CsLaCo2Br8 [#148] by r2SCAN+U+rVV10 => m_e* (DOS) 21 m_0, effective density of states for electrons at T = 300 K 2.4e+21 per cm³, energy separation to the next conduction band of the same spin 0.20 eV, hole eff. mass 5.6 m_0, density of states effective mass of holes 8.7 m_0, effective DOS N_v (T = 300 K) 6.4e+20 per cm³
GdBi2O4I [#123] by r2SCAN => m_e* (DOS) 0.26 m_0, effective density of states for electrons at T = 300 K 3.3e+18 per cm³, energy separation to the next conduction band of the same spin 1.56 eV, hole eff. mass 0.77 m_0, density of states effective mass of holes 3.3 m_0, effective DOS N_v (T = 300 K) 1.5e+20 per cm³
Li2PbO3 [#15] by r2SCAN => m_e* (DOS) 0.41 m_0, effective density of states for electrons at T = 300 K 6.5e+18 per cm³, energy offset of the second conduction band from the first 1.03 eV, hole eff. mass 2.9 m_0, density of states effective mass of holes 14 m_0, effective DOS N_v (T = 300 K) 1.3e+21 per cm³
Na2Cr2O7 [P-1] by r2SCAN => m_e* (DOS) 13 m_0, effective density of states for electrons at T = 300 K 1.2e+21 per cm³, energy offset of the second conduction band from the first 0.00 eV, hole eff. mass 15 m_0, density of states effective mass of holes 8.7 m_0, effective DOS N_v (T = 300 K) 6.5e+20 per cm³